With HSE06 on r²SCAN geometries, we obtain for an O atom (of a hydroxyl; neighbours Ga at 1.87 Å (which has 4 O), In at 2.19 Å (6 O), In at 2.60 Å (5 O); H at 0.993 Å; 0.99 Å from the defect) at interstitial H (charge +1; as a hydroxyl; nearest metals Ga at 2.3 Å, Ga at 2.6 Å, In at 2.7 Å, Ga at 2.9 Å and Ga at 3.1 Å) in InGaZnO4 (amorphous, low density, 4.75 g/cm³) (remark: such values missed their lab check; a learned potential made the glass; includes a lasting rearrangement of the glass) a nuclear quadrupole coupling constant C_Q of ¹⁷O of -4.95 MHz and an asymmetry parameter η of the electric field gradient tensor of 0.84.